hydrolytic cleavage of the silicon–oxygen bond of the SiO₂ model compound Si(OH)₃-OSi(OH)₂F facilitated by aqueous H₃PO₄, 3 further explicit waters, etchant at 1 mol/L, associative path | ωB97M-V/C-PCM//B3LYP-D4 (remark: this method missed its lab check; the change with temperature is unreliable) | lg(k/s⁻¹) per bond from Eyring theory at 80 °C and c(etchant) = 1 mol/L 1.3 | lg(k/s⁻¹) per bond from Eyring theory at 160 °C and c(etchant) = 1 mol/L 1.2
SiMe3(NHSiMe3) adsorbed on α-cristobalite SiO2(101) with 4.9 F per nm², coverage 0.61 per nm², intact | rev-vdW-DF2//r2SCAN+rVV10 (remark: not checked against measurements) | energy of adsorption, negative when adsorption is favorable -0.50 eV
aqueous conversion of [ReO3(C3H3O4)(H2O)2] (distorted octahedral, singlet, ligand bound by 1 carboxyl O, protonated at carboxyl O) to [ReO3(C3H4O4)(OH)] (trigonal bipyramidal, singlet, ligand bound by 1 carboxyl O, protonated at carboxyl O ×2), balanced by liquid water; ligand, in any protonation state: malonate | r2SCAN-D4/SMD//B3LYP-D4 with no outer waters (remark: not checked against measurements) | Gibbs energy change under standard-state conditions at 25 °C -1.6 kJ/mol
stack of α-In2Se3 (fourfold side down), α-In2Se3 (fourfold side up) and α-In2Se3 (fourfold side down) (bottom to top) in AbBcA BaCcB CaAbC stacking, sites lettered from the bottom, anions in capitals | optB86b-vdW (remark: not checked against measurements; sensitive to the choice of valence shells) | Eb per interface 19.45 meV Å⁻²
La₂Hf₂O₇ (amorphous), reaction Hf-O + HF → Hf-F + H-O of one molecule with one Hf-O bond, at one typical bond | r2SCAN+rVV10 (remark: this method missed its lab check on reaction energies; a learned potential made the glass; the search is unsure in glasses with a metal; the attacked bond doesn't fully break) | energy of reaction from the separated gas molecule and glass, negative when energetically favored -0.22 eV
monoclinic HfO2(001) on amorphous SiO2, O atom (bonded to 2 Hf at 1.95 to 1.97 Å with an angle of 112°; 4.5 Å from the defect's centre; 0.3 Å into the monoclinic HfO2 from the interface) at interstitial H (charge -1; 4.1 Å into the amorphous SiO2 from the interface) in a stack | HSE06 (remark: one small model of the interface) | IAO atomic charge of oxygen in the electronic ground state -0.73 e
baddeleyite (ZrO₂), Mg dopant on a Zr site next to an O-site vacancy, charge -2, on the O site with 4 Zr at 2.15 to 2.27 Å, atom: Zr with 6 O at 2.09 to 2.22 Å, 2.1 Å from the defect | r2SCAN (remark: the vacancy's electrons may be shared out unevenly) | ground-state Bader charge of Zr 2.11 e | Zr Bader charge variation ΔQ with respect to the perfect lattice -0.55 e
clean monoclinic HfO₂(1̄11) surface, recoil ejection of Hf from the surface, kick 50° from the outward normal at a random open azimuth to the Hf atom, which has 6 Hf-O bonds to the surface and lies 0.91 Å below the highest atom, 1.31 nm² cell at 0 K | RPBE on r2SCAN geometries (remark: not checked against measurements) | vertical dissociation energy for removing a neutral hafnium atom at fixed geometry 22.29 eV
HCOO adsorbed on Ru(101̄5) precovered with 1.2 chd per nm², 1.69 nm² cell, chd: 1,3-cyclohexadiene | RPBE//rev-vdW-DF2 (remark: the same calculation in rev-vdW-DF2 missed its lab check on clean surfaces; the clean surface's cell may differ in width) | ΔΔE_ads vs. clean surface (positive = weaker binding) 0.19 eV
clean TiN(100) slab, surface Ti atom (bonded to 5 N, and to O of the adsorbate; 0.3 Å above the adsorbate-free surface's top heavy atom) beside intact adsorbed MoOCl4, coverage 0.86 per nm² | r2SCAN+rVV10 (remark: partly dissociated, with a bond stretched by over 18%; may be in another magnetic state) | shortest Ti-N bond distance 2.08 angstrom | longest Ti–N bond length 2.40 angstrom | d(Ti–O_ads) 1.75 angstrom
gas-phase TS for protolytic formation of RuO(OH)₂F₂ from RuO(OH)F₃ and H₂O with release of HF, singlet path | ωB97X-D3(BJ) | length of the breaking Ru–F bond 2.17 angstrom | Mayer bond order for the Ru-F bond being cleaved 0.41 | length of the breaking H–O bond 1.18 angstrom | Mayer bond order for the H-O bond being cleaved 0.52 | length of the forming Ru–O bond 2.04 angstrom | Ru–O Mayer bond order (forming bond) 0.67
tetragonal (P42/nmc) ZrO2 with C on 1.56% of the anion sites and compensating vacancies on 1.56% of the O sites, stress-free, Zr32CO62 cell | HSE06 (remark: not checked against measurements) | one third of the trace of the optical dielectric tensor 4.86
prereaction complex for gas-phase formation of Mo(CH₃O)I₃ and HI from MoI₄ and CH₃OH by protonolysis, triplet | ωB97X-D3(BJ) | molybdenum–iodine distance for the bond that the reaction cleaves 2.58 angstrom | MBO(Mo–I) for the bond broken during the reaction 1.15 | hydrogen–oxygen distance for the bond that the reaction cleaves 0.97 angstrom | MBO(H–O) for the bond broken during the reaction 0.93 | Mo–O separation for the bond created by the reaction 2.28 angstrom | Mayer bond order of the Mo–O bond formed in the reaction 0.27
gaseous CoCp(CO)(py)⁺, doublet, cation of: carbonyl(cyclopentadienyl)(pyridine)cobalt | ωB97X-D3(BJ) | sum of Hirshfeld spin populations on C and O of the carbonyl ligand 0.00 | Hirshfeld Nα − Nβ on the pyridine ligand 0.01
amorphous indium-gallium oxide (1:1 In:Ga), Ga atom (bonded to 4 O; 3.92 Å from the defect) at interstitial H (charge -1; as H on metal; nearest metals Ga at 1.5 Å, In at 2.0 Å, In at 2.8 Å, Ga at 3.1 Å and In at 3.5 Å) | LAK on r2SCAN geometries (remark: such values missed their lab check; a learned potential made the glass; usually not the lowest form at this charge) | ⁷¹Ga quadrupolar coupling constant C_Q 16.5 MHz
OH/H-terminated Si(100)-(2×1) (one of each per dimer, all OH on the same side of the dimer row), Br atom (bonded to Ti; one of 4 alike) of intact adsorbed TiBr4, coverage 0.85 per nm² | r2SCAN on r2SCAN+rVV10 geometries (remark: the surface is metastable, as it has a lower form; less sure, as electrons probably drifted into a level that the hole pulls down) | Br Bader charge (core-hole state, incl. hole charge) 0.12 e | change in adsorbate Bader electron population from the ground state to the core-hole state (overestimates electron transfer) 0.22